Computed values

NiLaSiN (No. 129), neutral lanthanum vacancy (V_La), supercell size: 32 atoms, reference: pure elements by vdW-DF2 (remark: doubtful: it includes the strain energy of another functional's geometry) -> formation energy 3.62 eV
SiO2 (No. 1), neutral boron in an interstitial position (B_i), Si-rich limit, 24-atom supercell by PET-OMat-S (machine-learned potential) -> formation energy 3.40 eV